Computed values

Within r2SCAN+rVV10, palladium tin telluride (PdSnTe) (P2<sub>1</sub>3, cubic) is found to have a cell volume per atom of 23.3 Å³/atom.